First-principles data

DFT-r2SCAN gives Ag3VO4 (P-43n, cubic) a formation enthalpy of -1.23 eV/atom.

DFT (LDA) gives Ga2Zr7N7 (P4/nmm, tetragonal) a mass per unit volume of 7.23 g/cm^3, a formation energy ΔE_cp relative to the most competing phases of 81 meV/atom and a DOS(E_F) of 0.32 per eV per atom.

DFT-r2SCAN gives ScSi (I4_1/amd, tetragonal) a net magnetic moment μ of 0.00 Bohr magnetons per atom.

DFT-r2SCAN gives TiRuIrAl (F-43m) a volume of 13.9 A^3/atom.

r²SCAN+rVV10 predicts that Cd(NH3)2Cl2 (C2/m, monoclinic) has a compression modulus of 25 GPa.

a learned potential, on a structure that the potential relaxed and DFT didn't gives Ba15GdMgSc15O40 (P1) a MLIP-relaxed volume (no DFT relaxation) of 15.27 A^3/atom, a ΔE_f with both energy and relaxation from an ML potential instead of DFT of -3.501 eV/atom and a ΔE_MLIP vs. competing phases (MLIP-relaxed, not DFT-relaxed) of 47 meV/atom.

RPBE gives the (101) surface of MgPt (P4/mmm) a CO adsorption energy using the revised PBE functional of Hammer, Hansen and Nørskov of -1.02 eV.

r²SCAN+rVV10 gives schafarzikite-type ZnSb2O4 a net magnetic moment μ of 0.00 Bohr magnetons per atom.

r²SCAN, against HSE06's band edges predicts that an interstitial H atom (H(i)) in Cu2SiSeS2 (Cmc2_1, orthorhombic) has an E_C − E_D of 1.41 eV, an acceptor ionisation energy (E_A − E_V) of 0.81 eV, an ionisation energy of the defect's deepest level with respect to the closer band edge of 0.81 eV and a formation energy of H_i⁺ at the VBM of 0.97 eV.

DFT-r2SCAN predicts that Gd2Pd2O7 (P2_1, monoclinic) has a formation enthalpy of -1.96 eV/atom.

r²SCAN+rVV10 gives Cs3Ag2H4Br4F5 (P-42m, tetragonal) a compression modulus of 20 GPa.

DFT-r2SCAN predicts that GdTi4C2O4 (Cmcm, orthorhombic) has a mass per unit volume of 6.17 g/cm^3, a formation energy ΔE_cp relative to the most competing phases of 64 meV/atom, a cohesive energy (E_coh) of 6.92 eV/atom and a DOS(E_F) of 0.34 per eV per atom.

DFT-r2SCAN predicts that Hg2Mn2O7 (Fd-3m) has a compression modulus of 184 GPa.

HSE06+TS (on r²SCAN+rVV10's structures) gives ZrCl4 (P2_12_12, orthorhombic) (scheme: MBD-FI, parts: layers) an interlayer binding energy at the HSE06+TS level of 14.1 meV/Å^2.

DFT-r2SCAN gives the (101) surface of CoNiB (P4/mbm) a surface energy γ of 2.59 J/m².

DFT-HSE06 gives NaAc2SbO6 (P2_1/c, monoclinic) a calculated electronic band gap of 5.32 eV.

DFT-r2SCAN predicts that In2Ti2O7 (C2/m, monoclinic) has a formation enthalpy of -2.62 eV/atom.

HSE06+D3 predicts that 3R-MoS2 (R3m, rhombohedral) has a calculated electronic band gap of 1.24 eV.

the study of adsorption in HSE06 (starting from r²SCAN's structures) gives the (21-1) surface of Y2AlVO6 (P21/c) (slab: large) a HSE06 adsorption energy of H of -0.19 eV.

r²SCAN+U predicts that inverse spinel NiMn2O4 (P4_122, tetragonal) has an OER overpotential of 0.89 V, a ΔG(OH* → O*) of 2.12 eV, a Gibbs free energy of OH adsorption of 1.07 eV and an absolute difference between 1.6 eV and the free energy change of the OH-to-O step of 0.52 eV.

DFT-r2SCAN gives Y3Sc3MoSb2 (P-62m) a volume of 25.3 A^3/atom.

DFT-HSE06 predicts that NaLaZr2O6 (Pmc2_1, orthorhombic) has a calculated electronic band gap of 5.80 eV.

DFT-r2SCAN gives a (0001)-oriented surface of Th2Cu3Ag (P6/mmm, hexagonal) a surface energy γ of 1.37 J/m².

DFT-r2SCAN gives Mg15Te4Se11 (P-3m1, trigonal) (elements: metals) (remark: another defect is cheaper) a lowest antisite pair formation energy of 6.85 eV.